First-principles data

formula & system & method & remark & result \\
\hline
WF6 on an a-Al2O3 surface with an OH density of 7.2 nm⁻² & not dissociated, surface concentration 0.90E14 cm-2 & r²SCAN+rVV10 & one small patch, and a learned potential made the glass; the surface is metastable, as it has a lower form; a bond of the surface opens & shortest bond from adsorbate W to surface O 2.13 Å; shortest hydrogen bond (O-H···F, from the surface's H to the acceptor) 2.10 Å; largest change in W-F bond length on adsorption 0.067 Å \\
W(NtBu)2(NMe2)2 adsorbed on hydroxylated hexagonal La2O3(0001), with 10.0 OH per nm² & not dissociated, surface concentration 0.83E14 cm-2 & r²SCAN+rVV10 & one of several forms of this termination; the surface is metastable, as it has a lower form; a bond of the surface opens & shortest bond from adsorbate W to surface O 2.13 Å; shortest hydrogen bond (O-H···N, from the surface's H to the acceptor) 1.77 Å; largest change in W-N bond length on adsorption 0.133 Å; largest change in C-N bond length on adsorption 0.019 Å \\
WOF4 adsorbed on hydroxylated α-cristobalite SiO2(101) with 4.9 single Si–OH groups per nm² & not dissociated, surface concentration 0.61E14 cm-2 & r²SCAN+rVV10 & - & shortest bond from adsorbate W to surface O 2.34 Å; shortest hydrogen bond (O-H···F, from the surface's H to the acceptor) 1.88 Å; largest change in W-F bond length on adsorption 0.036 Å; largest change in W-O bond length on adsorption 0.003 Å \\
W(NtBu)2(NMe2)2 adsorbed on amorphous InGaZnO4 with 6.9 OH per nm² & not dissociated, surface concentration 0.43E14 cm-2 & r²SCAN+rVV10 & partly dissociated, with a bond stretched by over 18%; one small patch, and a learned potential made the glass; the surface is metastable, as it has a lower form; a bond of the surface opens & shortest bond from adsorbate W to surface O 2.01 Å; shortest bond from adsorbate N to surface Ga 1.94 Å; shortest hydrogen bond (O-H···N, from the surface's H to the acceptor) 1.88 Å; largest change in W-N bond length on adsorption 0.401 Å; largest change in C-N bond length on adsorption 0.030 Å \\